Simulation summary

At the r²SCAN+U+rVV10 level, BiMnF6 in P-1 shows a ρ of 6.08 g/cc and an energy relative to competing phases of 13 meV/atom.

At the r²SCAN+D4 level, Bi2Se3 in C2/m (no spin) shows a ρ of 7.18 g/cc and a density of states at the Fermi energy of 0.052 per eV per atom. When Bi2Se3 (tetradymite, R-3m) is measured, the density is 7.51 g/cm³.

According to r²SCAN+rVV10, Ga$_{2}$Sn$_{2}$O$_{5}$ in No. 4 has a ρ of 6.06 g/cc, an energy relative to competing phases of 38 meV/atom and an E$_{coh}$ per atom of 4.83 eV/atom.

According to r²SCAN+rVV10, ZnAlSnSb$_{3}$ in No. 156 has a ρ of 5.24 g/cc, an E$_{coh}$ per atom of 2.95 eV/atom and a density of states at the Fermi energy of 0.066 per eV per atom.